Computed values

r2SCAN on HSE06 geometries gives substitutional Zn on the Ga site in monoclinic gallium oxide (charge 0, spin 1/2, on the Ga site with 4 O at a mean 1.84 Å, about Cs symmetry, nucleus: O with 3 Ga at 1.84 to 1.92 Å, 2.78 Å from the atom with the most spin, mean of 2 alike) (remark: in a test radical the isotropic part was over 25% off the all-electron value) an isotropic hyperfine parameter a for ¹⁷O of -2.34 MHz and an electron–nuclear dipolar coupling constant T for ¹⁷O (A∥ = A_iso + 2T) of -4.54 MHz.